Calculated properties

Al(hfac)(CH3)2 adsorbed on Ru(0001), hfac: hexafluoroacetylacetonate / RPBE//rev-vdW-DF2 (remark: the same calculation in rev-vdW-DF2 missed its lab check; some starts fell apart, so it may be short-lived) / adsorption energy (negative values indicate binding): 0.16 eV / formation energy with Al(s), CH4(g), H2O(g), HF(g) and H2(g) as reference species: 11.21 eV
bare Mo(110), S atom (in C4H9S; bonded to C, and to 3 Mo of the surface) of reacted BuSH (split into C4H9S (on Mo) and H (on Mo)), coverage 0.89 per nm² / RPBE ΔSCF on r²SCAN+rVV10 geometries (remark: its lab check passed, but had no case like this; other products may be lower) / S 2p3/2 BE (vs. EF, one-point calibration to experiment): 162.75 eV
gas-phase dissociative electron attachment e⁻ + Rh(OMe) → Rh⁻ + OCH3 / PBE0-D3(BJ)//ωB97X-D3(BJ) (remark: not checked against measurements; an atom's spin-orbit lowering may be too small) / thermodynamic threshold energy at 0 K: 1.46 eV
amorphous HfO2 with 6.7 OH per nm², etch step *Hf + *OH + HF(g) → *Hf-F + H2O(g) (HF turning OH into H2O), 1.19 nm² cell / HSE06-D3(BJ)//r²SCAN+rVV10 (remark: not checked against measurements; one patch of a glass that a learned potential made) / adsorption energy E_ads prior to reaction, with negative values for exothermic adsorption: -0.95 eV / reaction energy from the separated reactants to the separated products, at the best site found: -0.72 eV